Simulation summary

We ran HSE06//r2SCAN+rVV10 on initially bare β-Si3N4(10-10), after adsorbing 0.8 HBr per nm² (1.32 nm² cell) (remark: a rebuilt layer, which a real surface needn't reach) and found that its VBM of the upper half of the slab vs. vacuum is -5.80 eV and its LUMO level of the upper half of the slab relative to vacuum is -2.84 eV.
We ran r2SCAN+rVV10 on F-exchanged Ge(111):H (one H per top Ge atom) with 7.2 H per nm² converted to F (periodic surface cell, 1.25 nm² in area) (remark: this method missed its lab check on level shifts) and found that its VBM of the upper half of the slab vs. vacuum is -7.24 eV and its LUMO level of the upper half of the slab relative to vacuum is -6.56 eV.